Simulation summary

the gas-phase dissociation SnH3(OiPr)⁺ → SnH2(OiPr) + H⁺ | ωB97M-V//ωB97X-D3(BJ) (remark: not checked against measurements) | dissociation energy at 0 K: 7.70 eV